Simulation summary

Al incorporated on the B sublattice (Al_B) in cubic yttrium hexaboride in Pm-3m (site fraction 1/24) was studied in PBEsol, where its average DOS within approximately ±0.4 eV of the Fermi level equals 0.139 states/eV per atom.